First-principles data

formula; space group; case; expt.; functional; remark; result
cubic BAs; -; +1.5% biaxial strain in the (001) plane; unstrained BAs (zincblende, F-43m): band gap 1.82 eV; DFT-HSE06; -; calculated band gap 1.57 eV
AlB2-type YB2; -; -; -; DFT-PBEsol; without LO-TO splitting; top optical phonon 626 cm⁻¹
HfZr3N4; I4/mmm; -; -; DFT-PBE; -; calculated band gap 0.00 eV
Ta3Ru2Al; P4/mmm; -; -; DFT-PBEsol; -; energy of formation -0.23 eV per atom